La2GeSi (Pmc21) was studied in rev-vdW-DF2, where its formation enthalpy equals -0.8 eV atom⁻¹.
lithium oxide (LiO8) (No. 12) was studied in LDA, where its formation enthalpy equals -0.7 eV atom⁻¹.